DFT results

Crystal, Case, Method, Remark, "Adsorption energy for molecular (undissociated) adsorption, negative if favorable [eV]"
clean TiN(100) surface, "SiH3(NSi2H6) adsorbed on a full inhibitor layer of aniline (bound by aniline → C6H6N* + ½ H2; 4.5 per nm²), less one molecule per cell,, 1.78 nm² cell", r2SCAN+rVV10, not checked against measurements, -1.21
a-HfO₂ slab with 6.7 surface OH per nm², "bis(cyclopentadienyl)dihydridomolybdenum adsorbed, 1.19 nm² cell", HSE06-D3(BJ)//r2SCAN+rVV10, not checked against measurements; one patch of a glass that a learned potential made, -1.61
clean (0001) surface of ruthenium, "bis(ethylcyclopentadienyl)ruthenium adsorbed on a full inhibitor layer of p-toluidine (bound by toluidine → C7H8N* + ½ H2; 1.9 per nm²), less one molecule per cell,, 1.57 nm² cell", r2SCAN+rVV10, not checked against measurements, -2.36
a-Al₂O₃ slab with 7.2 surface OH per nm², "MoCl5 adsorbed on a full inhibitor layer of isopropanol (bound by iPrOH + OH* → C3H7O* + H2O; 3.6 per nm²), 1.11 nm² cell", HSE06-D3(BJ)//r2SCAN+rVV10, not checked against measurements; one patch of a glass that a learned potential made; the slab has a lower form, -0.50
clean (110) surface of tungsten, "(cyclopentadienyl)tris(dimethylamido)hafnium adsorbed on a full inhibitor layer of aniline (bound by aniline → C6H6N* + ½ H2; 2.7 per nm²), 1.48 nm² cell", rev-vdW-DF2//r2SCAN+rVV10, not checked against measurements, -0.82
"Cu(100) with 0.5 ML Cl in fourfold hollows, c(2×2)", "RuO4 adsorbed, 1.01 nm² cell", RPBE//r2SCAN+rVV10, not checked against measurements, 0.20
a-SiO₂ slab with 4.1 surface OH per nm², "HfCl4 adsorbed on a full inhibitor layer of benzoic acid (bound by PhCOOH + OH* → C7H5O2* + H2O; 3.4 per nm²), 1.45 nm² cell", r2SCAN+rVV10, not checked against measurements; one patch of a glass that a learned potential made; the slab has a lower form, -1.02